Compound; Symmetry; Case; Method; Remark; Result
Pt; Fm-3m; vanadium on a platinum site at a coherent twin boundary (CTB) on (111); DFT-r2SCAN; -; "vanadium Bader net charge at the nearest site to the fault plane 1.48 e; nearest-neighbour distance of V at the site closest to the fault plane 2.72 Å; net atomic charge of V from Bader analysis, far from the fault 1.48 e; shortest bond length of V in the bulk-like region away from the fault 2.718 Å; relaxation volume Ω_rel in the bulk-like region distant from the fault -2.5 Å^3"
V atom dissolved interstitially in amorphous Ti47N33O20; -; relaxed from the largest voids, mean over sites; DFT-r2SCAN; a learned potential made the glass; "atoms-in-molecules (AIM) charge on V in its relaxed site 1.34 e; Bader volume of V at its equilibrium site 10.0 Å^3; magnetic moment of V at rest 1.40 μB; nearest-neighbour distance from V at its equilibrium position 1.95 Å"